Calculated properties

At the DFT-PBEsol level, a (10$\bar{1}$0) slab of Ta$_2$NbN$_3$ [P$\bar{6}$2m] (slab thickness = 9.0 Å) shows a work function φ of 4.7 eV.
According to RPBE, the (0001) surface of CoIr2 [P-3m1] (6.4 Å film) has a work function φ of 5.3 eV.
According to WC, a (0001) slab of hcp Ag (slab thickness = 4.7 Å) (remark: doubtful: the k-mesh, or the interpolation on it, may be too coarse) has a work function φ of 4.8 eV. Experimentally, Ag (phase not stated) has a work function of 4.43 eV (approximate, surface-state dependent, photoelectric effect).
At the rev-vdW-DF2 level, a freestanding sheet of NbWS$_4$ [Pm] (1 ML) shows a work function φ of 6.0 eV.
At the DFT-PBEsol level, a (001) slab of Ni$_3$Al$_4$ [C2/m] (slab thickness = 4.5 Å) shows a work function φ of 4.5 eV.
At the DFT-PBEsol level, the Li$_{Co}$ defect in a sheet of CoCl$_2$ (with 8.33% lithium) shows a work function φ of 6.2 eV.
At the DFT-PBE level, a (110) slab of Cu$_3$Zn [Pmmm] (slab thickness = 8.4 Å) shows a work function φ of 4.8 eV.
According to RPBE, a freestanding sheet of Zr$_2$Te$_3$Se (remark: doubtful) has a work function φ of 4.8 eV.